First-principles data

compound & system & method & remark & removal energy at the easiest site found, with any ligands taken from the surface [eV] \\
\hline
Si0.5Ge0.5(100)-(2×1) with one H per dimer atom, after Cl substitution of 4.9 H per nm² & removal of one surface atom as SiCl(g), in-plane supercell area: 1.23 nm2 & RPBE//r2SCAN+rVV10 & not checked against measurements; an upper bound; one random arrangement of the alloy & 4.30 \\
initially bare a-InGaZnO4 after replacement of 6.0 O/nm² with Cl (2 Cl per O replaced) & removal of one surface atom as ZnCl2(g), in-plane supercell area: 1.16 nm2 & r2SCAN+rVV10 & not checked against measurements; a rebuilt layer, which a real surface needn't reach; an upper bound; one patch of a glass that a learned potential made & 1.86 \\
originally adsorbate-free Si(111) in the (2×2) adatom/rest-atom reconstruction, with 7.8 H nm⁻² added by adsorption & removal of one surface atom as SiH(g), in-plane supercell area: 1.53 nm2 & r2SCAN+rVV10 & not checked against measurements; a rebuilt layer, which a real surface needn't reach; an upper bound & 5.72 \\
initially bare TiN(100), after adsorbing 5.6 F per nm² & removal of one surface atom as TiF4(g), 0.71 nm² cell & r2SCAN+rVV10 & not checked against measurements; an upper bound & 4.60 \\
4H-SiC(0001), with one H on each top Si atom, after adsorbing 6.1 H per nm² & removal of one surface atom as SiH2(g), in-plane supercell area: 0.98 nm2 & HSE06//r2SCAN+rVV10 & not checked against measurements; a rebuilt layer, which a real surface needn't reach; an upper bound; on the hexagonally stacked one of this polytype's two terraces & 3.92 \\
F-covered InP(110) at a coverage of 8.2 F atoms/nm², starting from the clean surface & removal of one surface atom as InF(g), in-plane supercell area: 1.47 nm2 & r2SCAN+rVV10 & not checked against measurements; a rebuilt layer, which a real surface needn't reach; an upper bound & 3.40 \\
Cl-adsorbed Cu(100) (θ = 15.8 Cl/nm², initially adsorbate-free surface) & removal of one surface atom as CuCl2(g), in-plane supercell area: 1.01 nm2 & RPBE//r2SCAN+rVV10 & not checked against measurements; a rebuilt layer, which a real surface needn't reach; an upper bound & 0.68 \\
Cl-adsorbed Al(111) (θ = 10.9 Cl/nm², initially adsorbate-free surface) & removal of one surface atom as AlCl2(g), in-plane supercell area: 0.83 nm2 & RPBE//r2SCAN+rVV10 & not checked against measurements; a rebuilt layer, which a real surface needn't reach; an upper bound & 1.72 \\
hydroxylated monoclinic HfO2(-111) with 2.3 terminal and 2.3 bridging OH per nm², after adsorption of 4.6 HCl per nm² & removal of one surface atom as H2O(g), in-plane supercell area: 1.31 nm2 & r2SCAN+rVV10 & not checked against measurements; an upper bound & 1.60 \\
Br-covered RuAl(110) at a coverage of 8.0 Br atoms/nm², starting from the clean surface & removal of one surface atom as RuBr4(g), in-plane supercell area: 1.00 nm2 & RPBE//r2SCAN+rVV10 & not checked against measurements; an upper bound; r2SCAN+rVV10's magnetism here may be an artefact & 4.50 \\
Cl-substituted hydroxylated MgO(111) (13.1 bridging OH/nm² before substitution, 6.6 OH/nm² replaced) & removal of one surface atom as MgCl2(g), in-plane supercell area: 0.92 nm2 & RPBE//r2SCAN+rVV10 & not checked against measurements; an upper bound & 1.06 \\
initially bare CoSi2(111), ending in a Si-Co-Si trilayer, after adsorbing 3.6 F per nm² & removal of one surface atom as CoF3(g), in-plane supercell area: 1.10 nm2 & RPBE//r2SCAN+rVV10 & not checked against measurements; an upper bound & 6.00 \\
F-bearing a-SiO2 + 1.4 HF(ads)/nm² in a rearranged geometry & removal of one surface atom as H2O(g), in-plane supercell area: 1.45 nm2 & r2SCAN+rVV10 & not checked against measurements; a rebuilt layer, which a real surface needn't reach; an upper bound; one patch of a glass that a learned potential made & 5.62 \\
hydroxylated α-Al2O3(0001) (15.3 nm⁻² bridging OH) with 1.5 nm⁻² adsorbed HF & removal of one surface atom as H2O(g), in-plane supercell area: 1.37 nm2 & RPBE//r2SCAN+rVV10 & not checked against measurements; a rebuilt layer, which a real surface needn't reach; an upper bound & 0.29 \\
clean (110) surface of rutile-phase TiO2 following HF adsorption to a coverage of 3.5 molecules/nm² & removal of one surface atom as TiF4(g), in-plane supercell area: 1.15 nm2 & HSE06//r2SCAN+rVV10 & not checked against measurements; a rebuilt layer, which a real surface needn't reach; an upper bound; sensitive to the slab's thickness & 3.95 \\
structurally rearranged NH2- and NH-functionalized amorphous Si3N4 that has adsorbed 5.2 HF molecules per square nanometer & removal of one surface atom as SiF4(g), in-plane supercell area: 1.16 nm2 & HSE06//r2SCAN+rVV10 & not checked against measurements; a rebuilt layer, which a real surface needn't reach; an upper bound; one patch of a glass that a learned potential made & 6.56 \\
Ge(100) slab with Br surface coverage of 1.6 atoms per square nanometre, built from the bare p(2×2) surface with buckled dimers & removal of one surface atom as GeBr2(g), in-plane supercell area: 1.28 nm2 & HSE06//r2SCAN+rVV10 & not checked against measurements; an upper bound & 3.58 \\
Cl-adsorbed Mo(110) (θ = 14.3 Cl/nm², initially adsorbate-free surface) & removal of one surface atom as MoCl5(g), in-plane supercell area: 0.84 nm2 & rev-vdW-DF2//r2SCAN+rVV10 & not checked against measurements; a rebuilt layer, which a real surface needn't reach; an upper bound & 0.87 \\